First-principles data

* BaYPt₂ (Amm2): PET-MAD-S 1.6 (machine-learned potential) volume 26.4 Å³/atom
* Zn3HgS3Se (Amm2): r2SCAN0 volume 21.7 Å³/atom